DFT results

r2SCAN meta-GGA predicts that the recoil ejection of HfBr from the surface of surface of amorphous HfO2, initially bare, where 2.5 O per nm² are each replaced by 2 Br (outward-normal kick to the whole HfBr group incl. shared ligands, 3 Hf-O, 3 Hf-Br and 1 Br-Hf bonds to the surface, Hf 1.62 Å below the highest atom, 1.19 nm² cell, 0 K) (remark: a learned potential made the glass) has a mean Bader charge of the Br bonded to it (before the kick) of -0.63 e, a mean Bader charge of the Hf bonded to it (before the kick) of 2.60 e and a mean Bader charge of the O bonded to it (before the kick) of -1.30 e.